First-principles data

- V5Ge in No. 65, external pressure of 5 GPa: r²SCAN a-axis length 4.103 Å, lattice parameter b 12.21 Å, c 3.113 Å, ρ_calc 6.969 g cm⁻³, average distance from each atom to its closest neighbor 2.535 Å, shortest bond length from Ge to its first coordination sphere 2.575 Å